Computed values

DFT-r2SCAN predicts that InHf₆N (R3̄, no. 148) has a formation energy per atom of -0.55 eV per atom. Measurements on Na2UO4 (orthorhombic, Fmmm) find a density of 5.51 g/cm³. DFT-r2SCAN predicts that beta-sodium monouranate (Pbca, no. 61) has a density ρ of 5.75 g/cm³, a formation energy with respect to competing phases of 18 meV per atom and an atomisation energy per atom of 5.51 eV per atom. DFT-r2SCAN predicts that RhTaGe (Pnma, no. 62) has a V/N of 15.2 Å³/atom. r²SCAN+rVV10 predicts that TiRhAs (Pnma) has a density ρ of 8.44 g/cm³, a formation energy with respect to competing phases of 29 meV per atom, an atomisation energy per atom of 5.57 eV per atom and a DOS at the Fermi level of 0.14 per eV per atom. DFT-r2SCAN gives Ni3In (Pm-3m) a density ρ of 9.55 g/cm³, an atomisation energy per atom of 4.13 eV per atom and a DOS at the Fermi level of 0.669 per eV per atom. DFT-r2SCAN gives the (111) surface of MnIr5 (P2/m) a work function φ of 5.28 eV. DFT-r2SCAN gives LiMgAs (F-43m) a bulk elastic modulus of 47 GPa. DFT-r2SCAN gives TiHfC₂(101̄4) surface (R3̄m, no. 166) a work function φ of 4.35 eV.